{"compound": "hexagonal Ti3CuN", "space_group": "P6_3/mmc, hexagonal", "method": "PBEsol", "bulk modulus [GPa]": 155}
{"compound": "Ge4F4IBr3", "space_group": "Cm", "method": "rVV10", "bulk modulus [GPa]": 17}
{"compound": "Mg2Ga2S2Se3", "space_group": "P-3m1", "method": "PET-OMat-S+D3(BJ) (machine-learned potential)", "bulk modulus [GPa]": 39}
{"compound": "monoclinic YSc2In3TeS5", "space_group": "Cm, monoclinic", "method": "MACE-MPA-0 (machine-learned potential)", "bulk modulus [GPa]": 12}
{"compound": "delafossite silver aluminum oxide", "space_group": "R-3m, rhombohedral", "system": "pressurized to 12 GPa", "method": "r2SCAN", "bulk modulus [GPa]": 228}
{"compound": "TiNbRu2", "space_group": "P4/mmm", "method": "PBEsol", "bulk modulus [GPa]": 244}
{"compound": "tetragonal SrRuRhSi2", "space_group": "I-4m2, tetragonal", "method": "PBEsol", "bulk modulus [GPa]": 101}
{"compound": "trigonal SrInAlGe2", "space_group": "P3m1, trigonal", "method": "PBEsol", "bulk modulus [GPa]": 52}
{"compound": "tetragonal Sr4CdO5", "space_group": "I4/mmm, tetragonal", "method": "MACE-MPA-0 (machine-learned potential)", "bulk modulus [GPa]": 88}
{"compound": "BeZn3Se2Te2", "space_group": "Pmm2", "method": "PET-OMat-S+D3(BJ) (machine-learned potential)", "bulk modulus [GPa]": 58}
{"compound": "MgPdCuGa", "space_group": "F-43m", "method": "rVV10+SOC", "bulk modulus [GPa]": 101}
{"compound": "CsNa2P", "space_group": "R-3m", "method": "PBEsol", "bulk modulus [GPa]": 14}
{"compound": "tetragonal ZnTl2SiP4", "space_group": "I-42m, tetragonal", "method": "MACE-MPA-0+D3(BJ) (machine-learned potential)", "bulk modulus [GPa]": 81}
{"compound": "orthorhombic GaAlNAs", "space_group": "Pmn2_1, orthorhombic", "method": "r2SCAN", "bulk modulus [GPa]": 105}
{"compound": "tetragonal ZrIr2Pd", "space_group": "P4/mmm, tetragonal", "method": "HSE12s", "bulk modulus [GPa]": 265}
{"compound": "monoclinic InPS2Se2", "space_group": "C2, monoclinic", "method": "PET-OMAD-S+D3(BJ) (machine-learned potential)", "bulk modulus [GPa]": 29}